Calculated properties

HgMg$_5$S$_2$Se$_2$Te$_2$ (P1) / DFT (LDA) / calculated smallest direct gap: 1.352 eV
Ag$_3$H$_2$F (I4/mmm) / DFT-HSE06 / calculated smallest direct gap: 1.815 eV / hole mass (harmonic mean over directions): 0.337 m_e
AlB$_4$N$_5$ (R3m) / r2SCANh / calculated smallest direct gap: 5.489 eV
NaCsGe$_2$F$_6$ (Pm) / PBE0-1/3+SOC / calculated smallest direct gap: 6.447 eV
Ga$_6$As$_5$Sb (Pmm2) / DFT-r2SCAN / calculated smallest direct gap: 0.497 eV
SnPb$_5$S$_6$ (P-3m1) / DD-r2SCANH / calculated smallest direct gap: 0.681 eV
SrCoO6Cl (P312) / DFT-PBEsol / calculated smallest direct gap: 1.117 eV
CdCaK$_2$Sb$_2$ (P-4m2), under uniaxial strain of -1.2% in the [100] direction / DD-r2SCANH / calculated smallest direct gap: 1.646 eV